DFT results

GFN1-xTB (tight binding) predicts that ordered GaP<sub>0.75</sub>Sb<sub>0.25</sub> (#38) has a volume of 23.9 Å³ per atom. r2SCAN meta-GGA predicts that ordered Ta<sub>0.5</sub>Nb<sub>0.5</sub>V<sub>5</sub> (#12) has a theoretical band gap of 0.00 eV.